Simulation summary

We ran LAK on r2SCAN geometries on a Zn atom (bonded to 3 O; to 4 O without the defect; 2.63 Å from the defect) at an O vacancy (charge +2; the missing O was bonded to 1 Ga and 3 Zn; nearest metals Zn at 2.4 Å, Zn at 2.5 Å, Zn at 2.6 Å, Ga at 2.7 Å and In at 3.1 Å) in amorphous indium gallium zinc oxide with an atomic ratio of In:Ga:Zn = 3:2:1 (remark: such values missed their lab check; a learned potential made the glass) and found that its ⁶⁷Zn quadrupole coupling C_Q (eQV_zz/h) is 59.0 MHz. We ran LAK on r2SCAN geometries on a Zn atom (bonded to 4 O; 2.72 Å from the defect) at interstitial H (charge -1; as a hydroxyl; nearest metals Zn at 2.5 Å, Zn at 2.7 Å, In at 2.8 Å, In at 2.8 Å and In at 3.0 Å) in amorphous In-Zn-O with In:Zn = 1:1 (remark: such values missed their lab check; a learned potential made the glass; it may ionize in a larger cell; metals trap two of the electrons, and in HSE06 such forms are almost never as stable as charge +1) and found that its ⁶⁷Zn quadrupole coupling C_Q (eQV_zz/h) is 10.1 MHz. We ran HSE06 on r2SCAN geometries on a Zn atom (bonded to 4 O at 1.96 to 2.04 Å) (the lower in coupling of 2 such) in amorphous In-Zn-O with In:Zn = 1:2 (defect-free, quenched sample 4) (remark: such values missed their lab check; a learned potential made the glass) and found that its ⁶⁷Zn quadrupole coupling C_Q (eQV_zz/h) is 15.1 MHz. When a Zn atom (bonded to 4 O at 1.88 to 2.13 Å) in amorphous In-Ga-Zn oxide (In:Ga:Zn = 2:3:1) (defect-free, quenched sample 4) is calculated with r2SCAN (remark: such values missed their lab check; a learned potential made the glass; the sign means little, as η is near 1), the ⁶⁷Zn quadrupole coupling C_Q (eQV_zz/h) is 21.6 MHz and the EFG asymmetry parameter η is 0.96.